Computed values

1. cubic Laves phase ZrV2, Hf on the Zr site (Hf_{Zr}), 12.5% Hf: DFT (LDA) density of states within about 0.4 eV of the Fermi energy 1.674 states/eV per atom
2. InBP2 in R3m, (11-20) surface, 5.4 Å film: r²SCAN+SOC CBM depth below vacuum 4.0 eV
3. TiVO4 in Cmmm, (010) surface, 6.5 Å film: DFT-PBEsol specific surface energy 0.3 J m⁻²
4. Mg2SeS in Cm: DFT-PBE calculated electronic band gap 3.0 eV
5. fcc Ag: PBE+D3(BJ) density of states within about 0.2 eV of the Fermi energy 0.263 states/eV per atom, mean Fermi speed 14.29 10⁵ m/s
6. Ge5STe4 in Cm, neutral Te-site vacancy (VTe) (site 3 of 4), 30-atom cell, from the pure elements: DFT-PBE ΔEf 2.3 eV
7. BaHfS3 in I4/mcm, neutral Hf vacancy, 30-atom cell, from the pure elements: DFT (r2SCAN) ΔEf 9.6 eV
8. CsBe2BO3F2 in R32, neutral F-site vacancy (VF), 36-atom cell, from the pure elements: SevenNet-0 (machine-learned potential) ΔEf 4.7 eV
9. (100)-oriented Sr2Ca2SiGe surface in Pmn2_1, 4.9 Å film: DFT-PBE (remark: doubtful: it includes the strain energy of another functional's geometry) specific surface energy 0.6 J m⁻²
10. (11-20)-oriented BaMgC2O6 surface in R-3m, 5.0 Å film: DFT (r2SCAN) specific surface energy 0.9 J m⁻²
11. SiGe3O8 in C2: MACE-MPA-0 (machine-learned potential) highest zone-center phonon frequency of the computed cell 1015 cm⁻¹, mixing enthalpy with respect to P43212 SiO2 and P43212 GeO2 5.099 meV atom⁻¹
12. (110)-oriented NbNO surface in I4_1md, 5.6 Å film: LAK (remark: doubtful: it includes the strain energy of another functional's geometry) specific surface energy 1.3 J m⁻²